layer of adsorbed CHC on Si-terminated HfSi(210) (lattice parameters b < c < a), simulation cell of 1.07 nm² in the surface plane | rev-vdW-DF2 | work function of the adsorbate-covered surface at 6.5 per nm² 4.17 eV | mean Bader charge per adsorbate at 6.5 per nm² -1.63 e | work function of the adsorbate-covered surface at 7.5 per nm² 4.23 eV | mean Bader charge per adsorbate at 7.5 per nm² -1.59 e | work function of the adsorbate-covered surface at 8.4 per nm² 4.00 eV | mean Bader charge per adsorbate at 8.4 per nm² -1.36 e
interstitial Cl in amorphous In-Zn oxide (In:Zn = 5:1), at a site where it rests at charge -1 as a chloride ion, with Cl bonded to In at 2.56 Å, In at 2.76 Å, In at 2.94 Å, Fermi level at the conduction band minimum, against ½Cl2 | DD-PBE0 (remark: a learned potential made the glass; not checked against measurements; one site in one model) | E$_{form}$, charge state -1 -0.78 eV
amorphous InGaZnO4 (cooled at 270 K/ps), O atom (bonded to 1 In, 1 Ga and 2 Zn; 2.66 Å from the defect) at interstitial H (charge -1; as H on metal; nearest metals Ga at 1.6 Å, Zn at 2.5 Å, Zn at 2.8 Å, Ga at 3.1 Å and Ga at 3.2 Å) | DFT-r2SCAN (remark: not checked against measurements; a learned potential made the glass; usually not the lowest form at this charge; without the cell's charged background, about 0.2 eV higher per unit of positive charge; with the core hole its sign may differ) | O 1s BE shift (initial state only) vs. mean O BE of the defect-free film -0.78 eV | initial-state ΔBE(O 1s) vs. the same atom without the defect -0.26 eV
3-layer stack of InSe in AbbA BccB AbbA stacking, stacking listed bottom to top, anions in uppercase | HSE06 on r²SCAN+rVV10 geometries (remark: not checked against measurements) | valence-band maximum (VBM) energy referenced to the upper vacuum level, at a fraction 0.15 of the path from Γ to K -6.009 eV | fraction of the VBM probability density in layer 1 from the bottom 25 % | fraction of the VBM probability density in layer 2 from the bottom 49 % | fraction of the VBM probability density in layer 3 from the bottom 25 % | Γ-valley conduction band edge E$_{c}$ relative to the vacuum level on the upper side -4.379 eV | CBM weight on layer 1 from the bottom 29 %
hydroxylated m-HfO$_{2}$($\bar{1}$11) surface (OH coverage: 2.3 nm⁻² terminal, 2.3 nm⁻² bridging), band of the bend of OH bonded to Hf (one mode per cell) at the reacting site before the step O-H* + Hf(OMe)4 → O-Hf(OMe)3* + MeOH, lateral cell size 1.3 nm² | DFT-PBEsol (remark: such values missed their lab check in r2SCAN+rVV10) | harmonic vibrational wavenumber ν̃ 689 cm^-1
baddeleyite (zirconia), tantalum at an interstitial site, using elemental reference phases for the atomic chemical potentials | r²SCAN with HSE06 band edges (remark: a lower state may be missing; an unsure finite-size correction; not checked against measurements) | formation energy (E$_{F}$ = E$_{g}$/2) 1.19 eV | q minimizing the formation energy E$_{f}$(q) at E$_{F}$ = E$_{g}$/2 above the VBM 4 e
α-cristobalite SiO2(101) with 4.9 single silanols per nm², reaction O-H* + SiMe3Cl + pyridine → O-SiMe3* + pyridine·HCl (first ligand exchange), 1.63 nm² cell | HSE06-D3(BJ)//r²SCAN+rVV10 (remark: r2SCAN+rVV10 missed its lab check on barriers) | activation energy with respect to the adsorbed reactant 1.09 eV | E$_{TS}$ relative to separated reactants -0.46 eV | reverse activation energy from the adsorbed products 1.27 eV | energetic span of the reaction path, desorption included (largest rise from any state to a later one) 1.09 eV
bare Mo(110), C atom (bonded to 3 C and Ru; one of 2 alike) of intact adsorbed Ru(EtCp)2, coverage 0.89 per nm² | RPBE ΔSCF on r²SCAN+rVV10 geometries (remark: its lab check passed, but had no case like this; partly dissociated, with a bond stretched by over 18%) | binding energy of the C 1s photoemission line (zero at the Fermi level, calibrated using one measured line) 284.42 eV
In-doped orthorhombic Pbcn HfO$_{2}$ with 6.25% of cation sites doped and charge-compensating O vacancies on 1.56% of O sites, cell and ions relaxed to zero stress, single Hf$_{30}$In$_{2}$O$_{63}$ SQS cell | r²SCAN+rVV10 (remark: not checked against measurements) | shortest pseudocubic lattice parameter 4.919 angstrom | second-longest pseudocubic lattice parameter 5.209 angstrom | length of the longest pseudocubic cell edge 5.693 angstrom
entrance-channel complex of the gas-phase NbF$_{5}$ + SiH$_{2}$Cl$_{2}$ → NbHF$_{4}$ + SiHCl$_{2}$F exchange reaction, singlet state | ωB97X-D3(BJ) | entropy difference ΔS vs. free reactants (298 K, 1 bar) -140.9 J/(mol K) | internuclear distance R(Nb–Cl) of the additional bond between the two reactant fragments 2.79 angstrom | MBO of the extra Nb–Cl bond between the two reactants 0.35 | total Hirshfeld charge of the reactant 1 fragment -0.15 e
an intermediate of the gas-phase ligand exchange BF3 + AlCl3 → BClF2 + AlCl2F, singlet, with both the old and the new bonds | ωB97X-D3(BJ) | entropy difference ΔS vs. free reactants (298 K, 1 bar) -154.3 J/(mol K) | total Hirshfeld charge of the reactant 1 fragment -0.08 e
the gas-phase ion-pair formation e⁻ + Ti(NH2)(NMe2)2 → Ti(NMe2)2⁺ + NH2⁻ + e⁻ | PBE0-D3(BJ)//ωB97X-D3(BJ) (remark: not checked against measurements) | 0 K thermochemical limit for the reaction 9.17 eV
gas-phase oxidative addition Ir(MeCp) + H2O → IrH(MeCp)(OH) | ωB97X-D3(BJ) | q(Ir) (Hirshfeld, product) 0.15 e
Al(C2H5)3(ads) + TiI4(ads) → Al(C2H5)3I(ads) + TiI3(ads) on Al-terminated γ-TiAl(110) | RPBE//rev-vdW-DF2 (remark: may include the slab's own magnetism; an adsorbed state has a lower form, perhaps behind a barrier; a lower minimum lies just before the saddle; only an estimate, as no saddle converged; the top lies below the separated reactants or products) | reaction barrier referenced to the separately adsorbed reactants -0.52 eV
gas-phase dissociative electron attachment e⁻ + PdCp(OH) → Pd(OH) + Cp⁻ | PBE0-D3(BJ)//ωB97X-D3(BJ) (remark: not checked against measurements; a ground state's spin is unsure) | 0 K thermochemical limit for the reaction 0.53 eV
(0001) surface of β-Si$_{3}$N$_{4}$ with NH$_{2}$ and NH coverages of 6.0 and 6.0 nm⁻², surface N atom (bonded to H and Si, and to Si of the adsorbate; donating an H bond to N; level with the adsorbate-free surface's top heavy atom) beside the adsorbed product of the step N-H* + SiMe2(NMe2)2 → N-SiMe2(NMe2)* + HNMe2, adsorbate coverage of 0.67 per nm² | HSE06 ΔSCF on r²SCAN+rVV10 geometries (remark: its lab check passed, but had no case like this; the product may have lower forms) | E$_{B}$(N 1s) (adsorbate-free surface E$_{vac}$ = 0, calibrated to one experimental line) 401.16 eV | nitrogen 1s core-electron binding energy shift (ΔCEBE) from the same level in the substrate 0.72 eV